Simulation summary

C14H14N4O6 (space group P-1, no. 2), P = 3 GPa by rVV10 (remark: without LO-TO splitting) → top zone-centre optical mode 3321 cm^-1
Mn2Fe5Ni3 (space group P2/m, no. 10) by MACE-MPA-0 (machine-learned potential) (remark: without LO-TO splitting) → top zone-centre optical mode 269 cm^-1
C4H10N2O4 (space group P212121, no. 19), P = 2 GPa by r²SCAN+D3(BJ) (remark: without LO-TO splitting) → top zone-centre optical mode 3580 cm^-1
NaAgMnH6 (space group F-43m, no. 216) by MACE-MPA-0 (machine-learned potential) (remark: without LO-TO splitting) → top zone-centre optical mode 1763 cm^-1
Ba6Pd5O15 (space group R32, no. 155) by PET-OMat-S (machine-learned potential) (remark: without LO-TO splitting) → top zone-centre optical mode 565 cm^-1
Co2Pt2Cu3 (space group I4mm, no. 107) by PET-OMat-S (machine-learned potential) (remark: without LO-TO splitting) → top zone-centre optical mode 250 cm^-1
RuRh4Si5 (space group Cmmm, no. 65) by PET-OMat-S (machine-learned potential) (remark: without LO-TO splitting) → top zone-centre optical mode 284 cm^-1
Li2GaMnSe4 (space group P2/m, no. 10) by PET-OMat-S (machine-learned potential) (remark: without LO-TO splitting) → top zone-centre optical mode 268 cm^-1